| Crystal | Functional | Average volume per atom [Å3/atom] |
|---|---|---|
| L12 Ni$_3$Pd | DFT (PBEsol) | 11.5 |